Compound  Space group  Functional  Result
CoZrO4  P2/c  DFT-r2SCAN  magnetization M 0.00 μB/atom
Cs3Be2AsS2  C2/m  HSEsol  calculated direct gap Eg^dir 2.10 eV; calculated Eg^SOC 2.07 eV; D_calc 4.01 g/cm³; signed distance to the hull of all other phases (positive above) 61 meV per atom
CsRuIr2As3  C2  DFT-r2SCAN  D_calc 7.59 g/cm³; signed distance to the hull of all other phases (positive above) 32 meV per atom; cohesive energy of the solid 4.77 eV/atom; density of states at the Fermi level 0.21 per eV per atom
Ba4Sb3  I-43d  a learned potential, on a structure that the potential relaxed and DFT didn't  volume after relaxation with a machine-learning interatomic potential instead of DFT 39.78 Å^3/atom; ΔEf with both energy and relaxation from an ML potential instead of DFT -1.219 eV/atom; energy relative to competing phases from a machine-learning potential, on a geometry optimized with the potential but not with DFT 25 meV per atom
scheelite-type BaWO4  -  G0W0 from r2SCAN  lowest direct r2SCAN+G0W0 bandgap 7.42 eV; ΔEg (direct minus fundamental, G0W0 from r²SCAN) 0.06 eV
ZnP6ON10  C2/m  r2SCAN+rVV10  volume 10.2 Å^3/atom
InNHF  Pmn21  HSE06+D3  calculated direct gap Eg^dir 2.43 eV; calculated Eg^SOC 2.43 eV; D_calc 5.55 g/cm³; signed distance to the hull of all other phases (positive above) 53 meV per atom
Bi6Zn2Te4Se2S5  P3m1  DFT-HSE06  calculated direct gap Eg^dir 0.26 eV; calculated Eg^SOC 0.06 eV